Simulation summary

HSEsol run on Al₂CaO₄(0 1 0) surface in P2₁/m, film thickness 5.7 Å finished: calculated smallest direct gap = 5.235 eV
HSE06 run on pyrite-type O₂Pb, niobium on the lead site, site fraction 1/16 finished: calculated gap between filled and empty levels = 0.000 eV
PBEsol run on Ba₆GaSb₂ in P31m, neutral gallium-on-antimony antisite defect, 27-atom supercell finished: density of states within about 0.4 eV of the Fermi level = 0.855 states/eV per atom
HSE06+D3 run on HfZrSnSe6 in R3, sheet, 1 layer finished: calculated smallest direct gap = 1.402 eV